- WHfO4 in Imm2: DFT-r2SCAN (remark: without LO-TO splitting) top optical phonon 870 cm-1
- orthorhombic In<sub>5</sub>AlAs<sub>6</sub> in #25: DFT-HSE06 calculated smallest direct gap 0.701 eV
- Au3Ag2In in P-6m2, +0.75% shear strain between [11-20] and [0001]: DFT-r2SCAN (remark: without LO-TO splitting) top optical phonon 158 cm-1
- monoclinic ordered Sb<sub>2</sub>Se<sub>0.5</sub>Te<sub>2.5</sub> in #12: SevenNet-0+D3(BJ) (machine-learned potential) bulk modulus 43 GPa
- orthorhombic LuTiNO<sub>2</sub> in #24: DFT-HSE06 calculated smallest direct gap 2.792 eV
- orthorhombic CsMgAuSe<sub>2</sub> in #67: DFT-PBEsol lowest optical phonon at the zone centre (negative if imaginary) 29.11 cm⁻¹, mean electronic relative permittivity 5.439, long-wavelength refractive index (mean over directions) 2.332
- orthorhombic Sc<sub>2</sub>AgGa<sub>3</sub> in #25: DFT-r2SCAN lattice constant a 3.236 Å, lattice constant b 4.391 Å, lattice constant c 7.600 Å, density 6.257 g/cm³, mean distance to the nearest neighbour 2.666 Å, mean distance from Ag to its 3 nearest neighbours 2.535 Å
- cubic Mg<sub>6</sub>SnS<sub>8</sub> in #225: DFT-PBEsol lowest optical phonon at the zone centre (negative if imaginary) 102.9 cm⁻¹, mean electronic relative permittivity 5.822, long-wavelength refractive index (mean over directions) 2.413, birefringence (extraordinary less ordinary index) 0.000
- MgHg2Te3 in Imm2, at 6 GPa: GW (G0W0@HSE06) calculated smallest direct gap 1.660 eV
- monoclinic Ga<sub>2</sub>Sb<sub>2</sub>Te<sub>5</sub>Se in #8, lattice fixed to that of Ga<sub>2</sub>Al<sub>2</sub>Te<sub>5</sub>Se: rVV10 lowest optical phonon at the zone centre (negative if imaginary) 21.47 cm⁻¹
- rhombohedral CsNbO<sub>3</sub> in #160: DFT (LDA) static permittivity 17.7
- orthorhombic SrLaPd<sub>4</sub>As<sub>4</sub> in #65: DFT-PBEsol density 8.229 g/cm³, mean distance to the nearest neighbour 2.676 Å, lattice constant a 6.113 Å, lattice constant b 10.27 Å, lattice constant c 6.117 Å, mean distance from Sr to its 16 nearest neighbours 3.337 Å